DFT results

Crystal & Case & Method & Remark & Result \\
\hline
activated complex through which RuF5 and Si2H6 exchange ligands in the gas phase to form RuHF4 and SiH3SiH2F & quartet path & ωB97X-D3(BJ) & - & magnitude of ν$_{imag}$ 265 cm-1; Ru···Si separation in the additional bonding contact between the reactants 2.89 Å; Ru–Si Mayer BO (additional inter-reactant bond) 0.22; net Hirshfeld charge on the first reactant moiety -0.16 e; N$_α$ − N$_β$ on the first reactant fragment 3.00 \\
gas-phase [Si(CH$_3$)$_3$(OCH$_3$)···Si(NH$_2$)$_4$]‡ transition state en route to Si(CH$_3$)$_3$(NHSi(NH$_2$)$_3$) + CH$_3$OH & singlet path; second reactant: a molecular model of an amino group; surface modeled: silicon nitride & ωB97X-D3(BJ) & - & magnitude of ν$_{imag}$ 240 cm-1; net Hirshfeld charge on the first reactant moiety -0.24 e \\
transition state for gas-phase ligand exchange between RhCl3 and Si2H6 to give RhHCl2 and SiH3SiH2Cl & on the S = 1 surface & ωB97X-D3(BJ) & - & magnitude of ν$_{imag}$ 112 cm-1; Rh···Si separation in the additional bonding contact between the reactants 2.57 Å; Rh–Si Mayer BO (additional inter-reactant bond) 0.46; net Hirshfeld charge on the first reactant moiety -0.12 e; N$_α$ − N$_β$ on the first reactant fragment 2.03 \\
the transition state of the gas-phase reaction SiCl3(CH2CH2CH3) + SiH(NH2)3 → SiHCl2(CH2CH2CH3) + SiCl(NH2)3 & singlet path; second reactant: a molecular model of a hydride on nitride; surface modeled: silicon nitride & ωB97X-D3(BJ) & - & magnitude of ν$_{imag}$ 121 cm-1; bond length d_Si–Si of the additional intermolecular bond between the reactants 2.96 Å; Mayer BO of the additional intermolecular Si-Si bond between the reactants 0.19; net Hirshfeld charge on the first reactant moiety -0.20 e \\
transition state (TS) for gas-phase formation of Mo(NHSi(OSiH$_3$)$_3$)F$_5$ and HF from MoF$_6$ and Si(NH$_2$)(OSiH$_3$)$_3$ & singlet path; second reactant: a molecular model of an amino group on oxide; surface modeled: silicon oxynitride & ωB97X-D3(BJ) & - & magnitude of ν$_{imag}$ 272 cm-1; net Hirshfeld charge on the first reactant moiety -0.03 e \\
TS(Ga(C$_2$H$_5$)$_3$ + H → Ga(CH$_3$CH)(C$_2$H$_5$)$_2$ + H$_2$, gas-phase abstraction) & along the doublet reaction coordinate & ωB97X-D3(BJ) & - & magnitude of ν$_{imag}$ 1375 cm-1; net Hirshfeld charge on the first reactant moiety 0.04 e; N$_α$ − N$_β$ on the first reactant fragment 0.54 \\
transition state for the protolysis reaction NbCl5 + (CH3)2NNH2 → Nb(CH3N(CH3)NH)Cl4 + HCl in the gas phase & along the singlet reaction coordinate & ωB97X-D3(BJ) & - & magnitude of ν$_{imag}$ 950 cm-1; net Hirshfeld charge on the first reactant moiety -0.28 e \\
the transition state of the gas-phase reaction Ru(cyclo[CHCHCHCHN])(EtCp) + Si(OH)4 → Ru(OSi(OH)3)(EtCp) + cyclo[CHCHCHCHNH] & singlet path; second reactant: a molecular model of a silanol, in a model with no Si-H; surface modeled: silica & ωB97X-D3(BJ) & - & magnitude of ν$_{imag}$ 1137 cm-1; net Hirshfeld charge on the first reactant moiety 0.19 e \\
the transition state of the gas-phase reaction Ru(C2H5)Cp(CO) + Si(NH2)4 → RuH(NHSi(NH2)3)(C2H5)Cp(CO) & singlet path; second reactant: a molecular model of an amino group; surface modeled: silicon nitride & ωB97X-D3(BJ) & - & magnitude of ν$_{imag}$ 776 cm-1; net Hirshfeld charge on the first reactant moiety 0.21 e \\
transition state of the gas-phase protolysis IrCp(CO)2 + CH3OH → Ir(CH3O)(CO)2 + CpH & on the singlet surface & ωB97X-D3(BJ) & - & magnitude of ν$_{imag}$ 813 cm-1; net Hirshfeld charge on the first reactant moiety 0.06 e \\
transition state for the gas-phase ligand-exchange reaction BBr$_3$ + Al(CH$_3$)$_3$ → BBr$_2$CH$_3$ + Al(CH$_3$)$_2$Br & on the singlet surface & ωB97X-D3(BJ) & - & magnitude of ν$_{imag}$ 283 cm-1; net Hirshfeld charge on the first reactant moiety 0.14 e \\
transition state of the gas-phase reaction HfCpCl3 + Si(CH3)(OSiH3)3 → Hf(CH3)CpCl2 + SiCl(OSiH3)3 & singlet path; second reactant: a molecular model of a methyl; surface modeled: a low-k organosilicate & ωB97X-D3(BJ) & another of the model's groups binds in the highest saddle, which may lie too low & magnitude of ν$_{imag}$ 161 cm-1; Hf···Si separation in the additional bonding contact between the reactants 3.02 Å; Hf–Si Mayer BO (additional inter-reactant bond) 0.13; Hf···O separation in the additional bonding contact between the reactants 2.27 Å; Hf–O Mayer BO (additional inter-reactant bond) 0.31; net Hirshfeld charge on the first reactant moiety 0.08 e \\
transition state of the gas-phase reaction Hf(CH3O)(MeCp)2(CH3) + SiH(NH2)3 → HfH(CH3O)(MeCp)2 + Si(CH3)(NH2)3 & singlet path; second reactant: a molecular model of a hydride on nitride; surface modeled: silicon nitride & ωB97X-D3(BJ) & - & magnitude of ν$_{imag}$ 91 cm-1; Hf···Si separation in the additional bonding contact between the reactants 3.16 Å; Hf–Si Mayer BO (additional inter-reactant bond) 0.25; net Hirshfeld charge on the first reactant moiety 0.20 e \\
transition state for the gas-phase ligand-exchange reaction NbF$_5$ + SiH$_2$Cl$_2$ → NbHF$_4$ + SiHCl$_2$F & on the singlet surface & ωB97X-D3(BJ) & - & magnitude of ν$_{imag}$ 99 cm-1; Nb···Si separation in the additional bonding contact between the reactants 3.01 Å; Nb–Si Mayer BO (additional inter-reactant bond) 0.19; net Hirshfeld charge on the first reactant moiety 0.05 e \\
transition state of the gas-phase protolysis Ir(acac)(CO)2 + N2H4 → Ir(NH2NH)(CO)2 + Hacac & singlet path; Hacac: acetylacetone (enol), acac: acetylacetonate & ωB97X-D3(BJ) & - & magnitude of ν$_{imag}$ 109 cm-1; Ir···H separation in the additional bonding contact between the reactants 2.23 Å; Ir–H Mayer BO (additional inter-reactant bond) 0.18; net Hirshfeld charge on the first reactant moiety 0.06 e \\
transition state of the gas-phase ligand exchange Mo((CH3)3CN)2(N(CH3)2)2 + Si2H6 → MoH((CH3)3CN)2(N(CH3)2) + CH3N(CH3)SiH2SiH3 & on the singlet surface & ωB97X-D3(BJ) & - & magnitude of ν$_{imag}$ 57 cm-1; Mo···Si separation in the additional bonding contact between the reactants 2.85 Å; Mo–Si Mayer BO (additional inter-reactant bond) 0.22; net Hirshfeld charge on the first reactant moiety 0.24 e \\